Calculated properties

At the CCSD(T)//ωB97X-D3(BJ) level, gaseous AlCl(NHMe) (name: chloro(methylamido)aluminium) (remark: not checked against measurements) shows a vertical ionization energy of 8.16 eV, an adiabatic ionization energy of 7.19 eV, a vertical electron affinity of 1.28 eV, an adiabatic electron affinity of 1.75 eV and an anion vertical detachment energy of 2.22 eV.
According to PBE0-D3(BJ)//ωB97X-D3(BJ), gaseous SnMe(NH2) (name: amido(methyl)tin) (remark: not checked against measurements) has a vertical ionization energy of 8.20 eV, an adiabatic ionization energy of 7.91 eV, a vertical electron affinity of 0.16 eV, an adiabatic electron affinity of 0.38 eV and an anion vertical detachment energy of 0.55 eV.
At the PBE0-D3(BJ)//ωB97X-D3(BJ) level, gaseous Rh(C5Me5) (name: (pentamethylcyclopentadienyl)rhodium) (remark: not checked against measurements) shows a vertical ionization energy of 5.70 eV, an adiabatic ionization energy of 5.51 eV, a vertical electron affinity of 0.56 eV, an adiabatic electron affinity of 0.60 eV and an anion vertical detachment energy of 0.62 eV.
At the PBE0-D3(BJ)//ωB97X-D3(BJ) level, gaseous TiCl3(acac) (name: (acetylacetonato)trichlorotitanium) (remark: not checked against measurements) shows a vertical ionization energy of 9.41 eV, an adiabatic ionization energy of 8.99 eV, a vertical electron affinity of 1.81 eV, an adiabatic electron affinity of 2.25 eV and an anion vertical detachment energy of 2.74 eV.
According to CCSD(T)//ωB97X-D3(BJ), gaseous LaS (name: lanthanum monosulfide) (remark: not checked against measurements) has a vertical ionization energy of 5.60 eV, an adiabatic ionization energy of 5.56 eV, a vertical electron affinity of 1.35 eV, an adiabatic electron affinity of 1.38 eV and an anion vertical detachment energy of 1.40 eV.
According to ωB97M-V//ωB97X-D3(BJ), gaseous InCl2(dmp) (name: dichloro(3-dimethylaminopropyl)indium) (remark: not checked against measurements) has a vertical ionization energy of 9.35 eV, an adiabatic ionization energy of 8.38 eV, an adiabatic electron affinity of 0.66 eV and an anion vertical detachment energy of 2.29 eV.
According to PBE0-D3(BJ)//ωB97X-D3(BJ), gaseous ReS (name: rhenium monosulfide) (remark: not checked against measurements; a ground state's spin is unsure) has a vertical ionization energy of 8.07 eV and an adiabatic ionization energy of 8.02 eV.
At the r2SCAN-D4//ωB97X-D3(BJ) level, gaseous YHEt2 (name: diethylhydridoyttrium) (remark: not checked against measurements) shows a vertical ionization energy of 7.68 eV, an adiabatic ionization energy (the cation is rearranged) of 7.07 eV, an adiabatic electron affinity (the anion is rearranged) of 0.54 eV and an anion vertical detachment energy (the anion is rearranged) of 0.89 eV.
According to B2GP-PLYP-D3(BJ)//ωB97X-D3(BJ), gaseous ZnMe2(NHMe2) (name: (dimethylamine)dimethylzinc) (remark: not checked against measurements) has a vertical ionization energy of 8.46 eV and an adiabatic ionization energy of 7.47 eV.
At the PBE0-D3(BJ)//ωB97X-D3(BJ) level, gaseous HfCl3(OAc) (name: (acetato)trichlorohafnium) (remark: not checked against measurements) shows a vertical ionization energy of 10.90 eV, an adiabatic ionization energy of 10.14 eV, a vertical electron affinity of 0.49 eV, an adiabatic electron affinity of 0.81 eV and an anion vertical detachment energy of 2.32 eV.
At the ωB97M-V//ωB97X-D3(BJ) level, gaseous H2S (name: hydrogen sulfide) shows a vertical ionization energy of 10.41 eV.
According to CCSD(T)//ωB97X-D3(BJ), gaseous MoEtCl3 (name: trichloro(ethyl)molybdenum) (remark: not checked against measurements) has a vertical ionization energy of 8.40 eV, an adiabatic ionization energy (the cation is rearranged) of 8.14 eV, a vertical electron affinity of 1.55 eV, an adiabatic electron affinity of 2.34 eV and an anion vertical detachment energy of 2.96 eV.
According to PBE0-D3(BJ)//ωB97X-D3(BJ), gaseous AlH2(SiH3) (name: dihydrido(silyl)aluminium) (remark: not checked against measurements) has a vertical ionization energy of 9.68 eV, an adiabatic ionization energy of 8.79 eV, a vertical electron affinity of 0.65 eV, an adiabatic electron affinity of 0.93 eV and an anion vertical detachment energy of 1.49 eV.
According to B2GP-PLYP-D3(BJ)//ωB97X-D3(BJ), gaseous CF3CH2CF3 (name: 1,1,1,3,3,3-hexafluoropropane) has a vertical ionization energy of 13.90 eV and an adiabatic ionization energy of 12.69 eV.
According to PBE0-D3(BJ)//ωB97X-D3(BJ), gaseous AlH2(OH2) (name: aquadihydridoaluminium) (remark: not checked against measurements) has a vertical ionization energy of 6.82 eV, an adiabatic ionization energy of 5.71 eV, an adiabatic electron affinity (the anion is in loosely held pieces) of 0.88 eV and an anion vertical detachment energy (the anion is in loosely held pieces) of 1.80 eV.
At the B2GP-PLYP-D3(BJ)//ωB97X-D3(BJ) level, gaseous Hf(NMe2)3(OEt) (name: tris(dimethylamido)(ethoxo)hafnium) (remark: not checked against measurements) shows a vertical ionization energy of 7.67 eV and an adiabatic ionization energy of 6.93 eV.
At the CCSD(T)//ωB97X-D3(BJ) level, gaseous SbH2(SiMe3) (name: dihydrido(trimethylsilyl)antimony) (remark: not checked against measurements) shows a vertical ionization energy of 8.53 eV and an adiabatic ionization energy of 7.89 eV.
At the PBE0-D3(BJ)//ωB97X-D3(BJ) level, gaseous IrCp(SMe2) (name: (cyclopentadienyl)(dimethyl sulfide)iridium) (remark: not checked against measurements; a ground state's spin is unsure) shows a vertical ionization energy of 6.13 eV, an adiabatic ionization energy of 5.80 eV, a vertical electron affinity of 0.01 eV and an adiabatic electron affinity of 0.61 eV.
According to r2SCAN-D4//ωB97X-D3(BJ), gaseous InMe(OAc) (name: (acetato)(methyl)indium) (remark: not checked against measurements) has a vertical ionization energy of 7.58 eV, an adiabatic ionization energy of 6.57 eV, a vertical electron affinity of 1.19 eV, an adiabatic electron affinity of 1.67 eV and an anion vertical detachment energy of 2.11 eV.
At the ωB97M-V//ωB97X-D3(BJ) level, gaseous CF3OH (name: trifluoromethanol) shows a vertical ionization energy of 13.70 eV and an adiabatic ionization energy of 12.83 eV.
According to r2SCAN-D4//ωB97X-D3(BJ), gaseous Al(EtCp)Me2 (name: (ethylcyclopentadienyl)dimethylaluminium) (remark: not checked against measurements) has a vertical ionization energy of 7.53 eV and an adiabatic ionization energy of 7.37 eV.
According to CCSD(T)//ωB97X-D3(BJ), gaseous W(CO)3 (name: tricarbonyltungsten) (remark: not checked against measurements) has a vertical ionization energy of 8.19 eV, an adiabatic ionization energy of 8.09 eV, a vertical electron affinity of 1.78 eV, an adiabatic electron affinity of 1.88 eV and an anion vertical detachment energy of 1.89 eV.
According to B2GP-PLYP-D3(BJ)//ωB97X-D3(BJ), gaseous Al(NEt2)2 (name: bis(diethylamido)aluminium) (remark: not checked against measurements) has a vertical ionization energy of 6.70 eV, an adiabatic ionization energy of 5.49 eV, a vertical electron affinity of 0.53 eV, an adiabatic electron affinity of 1.11 eV and an anion vertical detachment energy of 1.44 eV.
According to ωB97M-V//ωB97X-D3(BJ), gaseous Au(PMe3) (name: (trimethylphosphine)gold) (remark: not checked against measurements) has a vertical ionization energy of 5.67 eV, an adiabatic ionization energy of 5.53 eV and an adiabatic electron affinity (the anion is in loosely held pieces) of 1.07 eV.
According to B2GP-PLYP-D3(BJ)//ωB97X-D3(BJ), gaseous As(NH2)3 (name: triaminoarsine) (remark: not checked against measurements) has a vertical ionization energy of 8.87 eV and an adiabatic ionization energy of 8.06 eV.
At the CCSD(T)//ωB97X-D3(BJ) level, gaseous GeF2Br (name: bromodifluorogermyl radical) (remark: not checked against measurements) shows a vertical ionization energy of 10.30 eV, an adiabatic ionization energy of 9.11 eV, a vertical electron affinity of 3.03 eV, an adiabatic electron affinity of 3.82 eV and an anion vertical detachment energy of 4.46 eV.
According to PBE0-D3(BJ)//ωB97X-D3(BJ), gaseous BMe2F (name: fluorodimethylborane) has a vertical ionization energy of 10.99 eV and an adiabatic ionization energy of 10.20 eV.
According to r2SCAN-D4//ωB97X-D3(BJ), gaseous ZnMe(iPr) (name: isopropyl(methyl)zinc) (remark: this method's mean absolute error is over its lab check's limit) has a vertical ionization energy of 8.31 eV.
At the CCSD(T)//ωB97X-D3(BJ) level, gaseous SnH2(CO) (name: carbonyldihydridotin) (remark: not checked against measurements) shows a vertical ionization energy of 8.62 eV, an adiabatic ionization energy of 8.20 eV, an adiabatic electron affinity of 0.69 eV and an anion vertical detachment energy of 1.15 eV.
According to CCSD(T)//ωB97X-D3(BJ), gaseous SnH2(thf) (name: dihydrido(tetrahydrofuran)tin) (remark: not checked against measurements) has a vertical ionization energy of 7.76 eV, an adiabatic ionization energy (the cation is in loosely held pieces) of 6.70 eV, an adiabatic electron affinity (the anion is in loosely held pieces) of 0.74 eV and an anion vertical detachment energy (the anion is in loosely held pieces) of 1.42 eV.
At the ωB97M-V//ωB97X-D3(BJ) level, gaseous Ga(NH2) (name: amidogallium) shows a vertical ionization energy of 9.14 eV.
At the CCSD(T)//ωB97X-D3(BJ) level, gaseous GaMe(iPr) (name: isopropyl(methyl)gallium) (remark: not checked against measurements) shows a vertical ionization energy of 6.76 eV, an adiabatic ionization energy of 5.82 eV, a vertical electron affinity of 0.73 eV, an adiabatic electron affinity of 1.13 eV and an anion vertical detachment energy of 1.41 eV.